Sr3Ca2Al9 in R-3m by r2SCAN -> bulk modulus K 49 GPa
tetragonal Sc₅Ir₄Au in P4/mmm, #123 by r2SCAN -> bulk modulus K 161 GPa
trigonal CaGaIrO₆ in P-31c, #163 by r2SCAN -> bulk modulus K 108 GPa
triclinic C₄H₁₂N₆O₃ in P-1, #2 by r2SCAN+rVV10 -> bulk modulus K 15 GPa
tetragonal V₃Cr₂Fe in P4/mmm, #123 by r2SCAN -> bulk modulus K 133 GPa
monoclinic Ca₂AlSn in P2₁/m, #11 by r2SCAN -> bulk modulus K 41 GPa
rhombohedral CeZnPN in R-3m, #166 by r2SCAN -> bulk modulus K 105 GPa
Cu2O(SeO3)2 in Pba2 by r2SCAN+rVV10 -> bulk modulus K 46 GPa